PBEsol run on GaPt6Nb (P4/mmm) finished: ΔHf = -0.59 eV per atom
r²SCAN run on Cd3STe2 (P3m1) finished: ΔHf = -0.61 eV per atom
PBEsol run on Sr2Ca2Mg2AsP3 (Cm) finished: longitudinal wave velocity of the polycrystalline aggregate = 5.303 km/s, transverse wave speed cT in a polycrystalline solid = 3.165 km/s, Debye temperature ΘD from the average sound velocity = 359.0 K
PBEsol run on AlLaOTe2 (Pca2_1) finished: ΔHf = -1.68 eV per atom